{"formula": "Pb2Sn2S3Se", "sg": "R3m", "case": "substitutional As on the S site (AsS) (next to 6 Sn), 1 of 12 replaced", "xc": "r2SCAN meta-GGA", "substitutional energy [eV]": 1.06}
{"formula": "Sn2S3Se", "sg": "P3m1", "case": "substitutional Ga on the Sn site (GaSn) (next to 6 S), +1% biaxial strain in the (0001) plane, 1/8 doping", "xc": "SevenNet-0+D3(BJ) (machine-learned potential)", "substitutional energy [eV]": 0.28}
{"formula": "chalcopyrite CdGeAs2", "sg": "I-42d", "case": "substitutional Sn on the Ge site (SnGe), 1 of 8 replaced", "xc": "r2SCAN meta-GGA", "substitutional energy [eV]": -0.11}
{"formula": "HfPtS2Se2", "sg": "Imm2", "case": "substitutional Bi on the Hf site (BiHf), 1 of 4 replaced", "xc": "GGA-PBEsol", "remark": "doubtful: it includes the strain energy of another functional's geometry", "substitutional energy [eV]": 3.80}
{"formula": "CoCuSi2", "sg": "Pmc2_1", "case": "substitutional Ni on the Co site (NiCo), 1 of 8 replaced", "xc": "SevenNet-0 (machine-learned potential)", "remark": "doubtful: it relaxed to a cell whose proportions differ from the given one's by over 8%", "substitutional energy [eV]": 0.23}
{"formula": "MnS", "sg": "R-3m", "case": "substitutional Fe on the Mn site (FeMn), 1 of 14 replaced", "xc": "r2SCAN meta-GGA", "remark": "doubtful: it includes the strain energy of another functional's geometry", "substitutional energy [eV]": 1.68}
{"formula": "Li2Sn5", "sg": "P4/mbm", "case": "substitutional Au on the Li site (AuLi), 1 of 8 replaced", "xc": "GGA-PBEsol", "remark": "doubtful", "substitutional energy [eV]": 0.77}
{"formula": "TiMo7", "sg": "Cmmm", "case": "substitutional Ta on the Ti site (TaTi), 1 of 4 replaced", "xc": "GGA-PBEsol", "substitutional energy [eV]": 0.20}